When a two-atom system of uncharged Ge and Kr in free space (energies in the center-of-mass system, collision at zero impact parameter, lowest state found) is calculated with scalar-relativistic CCSD(T) (remark: not checked against measurements), the closest-approach distance at 1 eV is 2.291 Å, the closest-approach distance at 3 eV is 2.010 Å, the closest-approach distance at 10 eV is 1.688 Å, the closest-approach distance at 30 eV is 1.397 Å, the closest-approach distance at 100 eV is 1.083 Å and the closest-approach distance at 300 eV is 0.827 Å. We ran scalar-relativistic Hartree-Fock on a two-atom system of uncharged Mo and Au in free space (energies in the center-of-mass system, collision at zero impact parameter, lowest state found) (remark: not checked against measurements) and found that its closest-approach distance at 1 eV is 2.234 Å, its closest-approach distance at 3 eV is 2.068 Å, its closest-approach distance at 10 eV is 1.795 Å, its closest-approach distance at 30 eV is 1.515 Å, its closest-approach distance at 100 eV is 1.213 Å and its closest-approach distance at 300 eV is 0.971 Å. We ran scalar-relativistic MP2 on a two-atom system of uncharged He and Cl in free space (energies in the center-of-mass system, collision at zero impact parameter, lowest state found) (remark: not checked against measurements) and found that its closest-approach distance at 1 eV is 1.732 Å, its closest-approach distance at 3 eV is 1.416 Å, its closest-approach distance at 10 eV is 1.056 Å, its closest-approach distance at 30 eV is 0.760 Å, its closest-approach distance at 100 eV is 0.531 Å and its closest-approach distance at 300 eV is 0.3495 Å. When a two-atom system of uncharged Nb and Ru in free space (energies in the center-of-mass system, collision at zero impact parameter, lowest state found) is calculated with scalar-relativistic r²SCAN (remark: not checked against measurements), the closest-approach distance at 1000 eV is 0.675 Å and the closest-approach distance at 3000 eV is 0.4782 Å. When a two-atom system of uncharged Mn and Pt in free space (energies in the center-of-mass system, collision at zero impact parameter, lowest state found) is calculated with scalar-relativistic PBE0 (remark: not checked against measurements; lacks spin-orbit coupling, which matters here), the closest-approach distance at 1 eV is 1.760 Å, the closest-approach distance at 3 eV is 1.684 Å, the closest-approach distance at 10 eV is 1.529 Å, the closest-approach distance at 30 eV is 1.322 Å and the closest-approach distance at 100 eV is 1.076 Å. We ran scalar-relativistic Hartree-Fock on a homonuclear pair of neutral cadmium atoms in isolation (energies in the center-of-mass system, collision at zero impact parameter, lowest state found) (remark: not checked against measurements) and found that its closest-approach distance at 1 eV is 2.592 Å, its closest-approach distance at 3 eV is 2.197 Å, its closest-approach distance at 10 eV is 1.831 Å, its closest-approach distance at 30 eV is 1.536 Å, its closest-approach distance at 100 eV is 1.244 Å and its closest-approach distance at 300 eV is 0.973 Å. When a two-atom system of uncharged Cu and In in free space (energies in the center-of-mass system, collision at zero impact parameter, lowest state found) is calculated with scalar-relativistic r²SCAN (remark: not checked against measurements), the closest-approach distance at 1000 eV is 0.621 Å and the closest-approach distance at 3000 eV is 0.4494 Å. We ran scalar-relativistic PBE0 on a two-atom system of uncharged N and Kr in free space (energies in the center-of-mass system, collision at zero impact parameter, lowest state found) (remark: not checked against measurements) and found that its closest-approach distance at 1 eV is 2.212 Å, its closest-approach distance at 3 eV is 1.721 Å, its closest-approach distance at 10 eV is 1.317 Å, its closest-approach distance at 30 eV is 1.081 Å, its closest-approach distance at 100 eV is 0.841 Å and its closest-approach distance at 300 eV is 0.615 Å.